First-principles data

| formula | symmetry | system | theory | remark | result |
|---|---|---|---|---|---|
| Al$_4$CuNiPtCo | I4mm | - | r2SCAN meta-GGA | - | volume 12.7 Å³ per atom |
| In$_3$Sr$_2$ | C2/m | - | HSE06 hybrid DFT | - | density of electronic states g(E) within roughly 0.4 eV on either side of the Fermi level 0.597 states/eV per atom |
| Ti$_3$Zr$_3$GeSi$_2$ | P31m | neutral Ti vacancy, 27-atom cell, from the pure elements | optB86b-vdW | doubtful: it includes the strain energy of another functional's geometry | ΔE$_f$ 2.78 eV |
| Sn$_4$HfS$_9$Se | Cm | two-dimensional crystal, 1 layer | HSE06+D3(BJ) | - | calculated smallest valence-to-conduction band gap at the same k-point 1.865 eV; hole effective mass m$_h$* harmonically averaged over directions 0.313 m₀ |
| La3RhIn3Sn2 | P31m | neutral Sn vacancy, 27-atom cell | r2SCAN meta-GGA | - | density of electronic states g(E) within roughly 0.4 eV on either side of the Fermi level 0.479 states/eV per atom |
| VMo4Ir5 | P4/mmm | - | r2SCAN meta-GGA | - | volume 14.5 Å³ per atom |
| Nb$_5$Se$_4$ | I4/m | Ru substitutional on Nb (7-fold site), 1 in 15 | r2SCAN meta-GGA | - | substitutional energy 1.54 eV |
| (11$\bar{2}$0) Al$_4$GaAsSb$_4$ surface | R3m | 6.4 Å film | r2SCAN meta-GGA | - | electron affinity χ 4.82 eV |
| Fe5Si | P-3m1 | (11-20) surface, 7.9 Å film | DFT (PBEsol) | - | density of electronic states g(E) within roughly 0.2 eV on either side of the Fermi level 0.883 states/eV per atom; near-E$_F$ spin polarization -19.06 %; maximum site-projected spin moment 2.483 μB |
| hexagonal Cu$_3$P | - | Si substitutional on P, 1 in 6 | HSE06 hybrid DFT | doubtful: it includes the strain energy of another functional's geometry | substitutional energy 0.20 eV |
| Ca$_3$SiO | Imma | Sc substitutional on Ca (11-fold site), 4.17% Sc | r2SCAN meta-GGA | doubtful | M$_{tot}$ per cell 0.111 μB; maximum site-projected spin moment 0.061 μB |
| IrAg$_2$Br$_6$ | R$\bar{3}$ | - | r2SCAN+D3(BJ) | - | density of electronic states g(E) within roughly 0.4 eV on either side of the Fermi level 0.804 states/eV per atom |
| B2 RuAl | Pm-3m | Cu substituting for Al, 1 in 16 | HSE06 hybrid DFT | - | density of electronic states g(E) within roughly 0.4 eV on either side of the Fermi level 0.618 states/eV per atom |
| Au$_8$Pd$_3$ | C2/m | - | r2SCAN meta-GGA | - | shortest interatomic distance 2.821 Å |
| BaNi2Si | P63/mmc | (10-10) surface, 13.9 Å film | HSE06 hybrid DFT | - | calculated band-gap energy 0.00 eV |
| Ga$_2$Cs$_2$As$_2$O | C2/m | - | HISS+SOC | - | calculated band-gap energy 1.87 eV |
| GeBiSbTe₄ | P2 | neutral interstitial tellurium (Teᵢ), supercell size: 28 atoms, reference: pure elements | HSE06 hybrid DFT | doubtful: it includes the strain energy of another functional's geometry | ΔE$_f$ 0.77 eV |
| Al$_3$Ru$_2$ | I4/mmm | In substitutional on Ru, 1 in 10 | r2SCAN meta-GGA | - | substitutional energy 2.76 eV |
| Al$_3$GaSc$_2$N$_6$ | P4mm | Pb substitutional on Al (site 3 of 3), 1 in 12 | DFT (PBEsol) | doubtful | calculated widest band gap in the vicinity of the Fermi level 0.275 eV |
| LaRh2Si2N | I4/mmm | P substituting for N, 1 in 5 | DFT (PBEsol) | - | density of electronic states g(E) within roughly 0.4 eV on either side of the Fermi level 0.399 states/eV per atom |
| In$_5$NAs$_3$Sb | Cm | - | DFT (PBEsol) | - | density of electronic states g(E) within roughly 0.4 eV on either side of the Fermi level 0.100 states/eV per atom |
| AlGa$_2$Ni$_2$ | - | thin (11$\bar{2}$0)-oriented layer, about 8 Å thick (on the ordered crystal's own axes), with Si for the outermost Al | HSE06 hybrid DFT | - | E$_{vac}$ − E$_F$ 4.90 eV |
| Y5Co2Si | Fmmm | Ca substituting for Y (5-fold site), 1 in 20 | optB88-vdW | doubtful: it includes the strain energy of another functional's geometry | substitutional energy 0.49 eV |
| Li6NCl3 | P-3m1 | (11-20) surface, 5.4 Å film | TASK | - | ionization potential (IP) 2.90 eV |
| SbBO3 | - | sheet | r2SCAN meta-GGA | - | ionization potential (IP) 6.16 eV |
| (001) BiSnAu$_2$ surface | Pmmn | 7.8 Å film | WC | - | density of electronic states g(E) within roughly 0.2 eV on either side of the Fermi level 0.468 states/eV per atom |
| Pd$_2$Pt$_8$Rh | C2/m | - | HSE06 hybrid DFT | - | calculated band-gap energy 0.00 eV |
| Al$_2$CoIr$_2$HfTi$_2$ | P$\bar{4}$m2 | - | DFT-LDA | - | calculated band-gap energy 0.00 eV |
| Cr$_2$W$_3$VB$_4$ | C2 | - | v2-sregTM | - | density of electronic states g(E) within roughly 0.4 eV on either side of the Fermi level 0.532 states/eV per atom |
| (101) Rh$_4$IrNb$_5$ surface | P4/mmm | 5.6 Å film | HSE06 hybrid DFT | - | E$_{vac}$ − E$_F$ 3.87 eV |
| Ba$_8$Sr$_3$CaN$_4$Bi$_4$ | I4/mmm | - | SevenNet-0 (machine-learned potential) | - | aggregate shear-wave velocity V$_S$ 1.826 km s⁻¹; θ$_D$ from elastic constants 189.0 K |
| CdK$_2$P$_2$O$_7$ | C2/c | F substitutional on O (site 3 of 4), 1 in 14 | HSE06 hybrid DFT | - | calculated widest band gap in the vicinity of the Fermi level 4.023 eV; calculated energy gap between occupied and unoccupied states 0.000 eV |